Formula; Functional; Remark; Result
H at an O vacancy site in amorphous In Ge oxide with In and Ge in the atomic ratio 5:1; HSE06 (relaxed in HSE06); "a learned potential made the glass; not checked against measurements"; "standard deviation among sites of the energy per H to fill the vacancy from gaseous H2, empty vacancy at q = 0, filled vacancy at q = +1, Fermi level at the conduction band edge 0.30 eV; standard deviation among sites of the energy per H to fill the vacancy from gaseous H2, empty vacancy at q = +2, filled vacancy at q = +1, Fermi level at the conduction band edge 0.43 eV"
O vacancy occupied by a single H atom in amorphous In-W-Zn-O (In:W:Zn = 3:1:2); HSE06 (relaxed in HSE06); "a learned potential made the glass; not checked against measurements"; "standard deviation among sites of the energy per H to fill the vacancy from gaseous H2, empty vacancy at q = 0, filled vacancy at q = +1, Fermi level at the conduction band edge 0.30 eV; standard deviation among sites of the energy per H to fill the vacancy from gaseous H2, empty vacancy at q = +2, filled vacancy at q = +1, Fermi level at the conduction band edge 0.54 eV"
V_O filled by two H in amorphous In-Zn-O, In:Zn = 1:1; hybrid DFT (HSE06); "a learned potential made the glass; not checked against measurements"; standard deviation among sites of the energy per H to fill the vacancy from gaseous H2, empty vacancy at q = 0, filled vacancy at q = 0, Fermi level at the conduction band edge 0.17 eV